First-principles data

intermediate in the aqueous oxidation of the Si-Si bond of SiH(OH)-Si on an edge of a ten-atom cage cut from silicon and capped with H, as on a (100) face (a cluster model of silicon) by peracetic acid with HF, 3 further explicit waters, etchant at 1 mol/L, its parts already together, multistep oxidation; at this point: adduct; B3LYP-D4/C-PCM; internuclear distance of the scissile Si–Si bond to the leaving group 2.381 Å